Simulation summary

- SrNi2Ge (P63/mmc): r²SCAN density 6.06 g/cm³, energy above competing phases 0 meV/atom, cohesive energy 4.16 eV/atom, states at Fermi level 0.55 per eV per atom
- HoAu₃ (#221): GGA-PBE (remark: 4f moments left out) magnetic moment 0.00 μB per atom